orthorhombic ZrVP (Pnma, No. 62) by r²SCAN -> current spin polarization P (majority minus minority) 0.0 %, smallest principal plasma frequency 2.50 eV, ħω_p (largest principal component) 2.84 eV, ρ_0λ 22.5 10⁻¹⁶ Ω m², resistivity times electron mean free path along the axis where the product is smallest 20.0 10⁻¹⁶ Ω m², (ρλ)_max (worst axis) 26.4 10⁻¹⁶ Ω m²
orthorhombic MgCl₂ (anhydrous magnesium chloride) (Pnnm, No. 58) by r²SCAN+rVV10 -> frequency of the highest optical mode at q = 0 neglecting LO–TO splitting 322 cm-1, position of the strongest Raman peak 68 cm-1, scattering efficiency S of the strongest band at Raman shifts above 50 cm⁻¹ 14.2 10⁻⁹ per cm and steradian, total Raman efficiency S_tot for shifts above 50 cm⁻¹ without LO lines 24.3 10⁻⁹ per cm and steradian, area fraction of the most intense Raman band among all bands above 50 cm⁻¹ (excluding longitudinal modes) 59 %